{"compound": "Bi2CCa6", "space_group": "Fm-3m", "system": "temperature: 300", "method": "PBEsol", "share of the heat-carrying phonons' scattering that is by four-phonon collisions at 300 K by the Boltzmann equation in PBEsol [%]": 12.2, "free path beyond which half of the heat is carried at 300 K by the Boltzmann equation in PBEsol [nm]": 21.5}
{"compound": "KMoO6V", "space_group": "R3m", "method": "r2SCAN+rVV10", "formation energy [eV/atom]": -2.3}
{"compound": "La3NaO4", "space_group": "Pm-3m", "method": "r2SCAN, for the best-conducting or the mean polarisation", "energy of the lowest plasmon for the best-conducting or the mean polarisation [eV]": 2.37}
{"compound": "Au4Hf3Sn4(111) slab", "space_group": "I-42m", "method": "r2SCAN", "remark": "may be polar", "surface energy [J/m2]": 1.4}
{"compound": "MgZrTiB6", "space_group": "P6mm", "system": "spin-orbit: if heavy", "method": "r2SCAN", "resistivity at 300 K of a square wire 8 nm wide in r2SCAN, with any correction for spin-orbit coupling [μΩ cm]": 29.2}
{"compound": "K2Mo2O8Zn", "space_group": "P-4", "method": "r2SCAN+rVV10", "volume [Å³/atom]": 18}
{"compound": "B6Mg3Ni20(311) slab", "space_group": "Fm-3m", "system": "spin polarisation off", "method": "r2SCAN", "surface energy [J/m2]": 2.4}
{"compound": "calcium pyrovanadate", "space_group": "C2/m", "system": "temperature: 300", "method": "HSE06", "lattice thermal conductivity in its best direction at 300 K by the Boltzmann equation in HSE06 [W/(m K)]": 4.40, "mean lattice thermal conductivity with one isotope of each element at 300 K by the Boltzmann equation in HSE06 [W/(m K)]": 3.84, "share of the heat-carrying phonons' scattering that is by four-phonon collisions at 300 K by the Boltzmann equation in HSE06 [%]": 21.2, "free path beyond which half of the heat is carried at 300 K by the Boltzmann equation in HSE06 [nm]": 15.3, "lattice thermal conductivity along a at 300 K by the Boltzmann equation in HSE06 [W/(m K)]": 4.11, "lattice thermal conductivity along b at 300 K by the Boltzmann equation in HSE06 [W/(m K)]": 3.35}
{"compound": "GeTc3", "space_group": "P63/mmc", "system": "spin polarisation off", "method": "r2SCAN", "formation energy [eV/atom]": 0.1}
{"compound": "MnO6Sr2W", "space_group": "P21/c", "method": "r2SCAN", "magnetic moment [μB/atom]": 0.0}
{"compound": "O5TiW", "space_group": "P-1", "method": "r2SCAN+U", "formation energy [eV/atom]": -2.6}
{"compound": "In8Pb2Sn", "space_group": "R-3m", "method": "r2SCAN", "volume [Å³/atom]": 27}
{"compound": "Zn4SeS3", "space_group": "R3m", "method": "HSE06", "lattice thermal conductivity along a at 300 K by the Boltzmann equation in HSE06 [W/(m K)]": 19.02, "lattice thermal conductivity along b at 300 K by the Boltzmann equation in HSE06 [W/(m K)]": 19.02, "lattice thermal conductivity along c at 300 K by the Boltzmann equation in HSE06 [W/(m K)]": 16.78, "free path beyond which half of the heat is carried at 300 K by the Boltzmann equation in HSE06 [nm]": 250.1, "mean lattice thermal conductivity with one isotope of each element at 300 K by the Boltzmann equation in HSE06 [W/(m K)]": 19.14, "share of the heat-carrying phonons' scattering that is by four-phonon collisions at 300 K by the Boltzmann equation in HSE06 [%]": 14.0}
{"compound": "Mn2SnTe4", "space_group": "Pnma", "method": "HSE06", "theoretical band gap [eV]": 0.3}
{"compound": "CuGa5Hf2", "space_group": "P4/mmm", "method": "r2SCAN", "formation energy [eV/atom]": -0.4}
{"compound": "ScNb4C4H", "space_group": "I4/m", "method": "r2SCAN", "volume [Å³/atom]": 11}
{"compound": "LuPO4", "space_group": "Cmcm", "method": "G0W0@r2SCAN (with r2SCAN's spin-orbit coupling added)", "theoretical least direct gap by G0W0 with spin-orbit coupling [eV]": 9.43, "theoretical excess of the least direct gap over the band gap by G0W0 with spin-orbit coupling [eV]": 0.64}
{"compound": "gallium monosulfide", "space_group": "R-3m", "method": "HSE06+D3", "magnetic moment [μB/atom]": 0.0}
{"compound": "Cu2ZnSnS4", "space_group": "Pmn21", "system": "(010) surface", "method": "r2SCAN", "ionization potential [eV]": 5.1, "experiment": "Cu2ZnSnS4 (I-4): ionisation energy = 5.28 eV (single crystal, XPS)"}
{"compound": "Ruddlesden–Popper Ba3O7Zr2", "method": "r2SCAN", "density [g/cm³]": 6.08, "energy above competing phases [meV/atom]": -1, "cohesive energy [eV/atom]": 6.59}
{"compound": "NbO5U", "space_group": "P21/c", "method": "r2SCAN", "volume [Å³/atom]": 16}
{"compound": "Lu5N8TiZr2", "space_group": "C2/m", "method": "r2SCAN, from the optical spectrum", "plasma energy of the free electrons [eV]": 5.26}
{"compound": "LiMgN6V4", "space_group": "P6322", "method": "r2SCAN", "volume [Å³/atom]": 8}
{"compound": "HgO6PbTi2", "space_group": "R3", "method": "r2SCAN", "magnetic moment [μB/atom]": 0.0}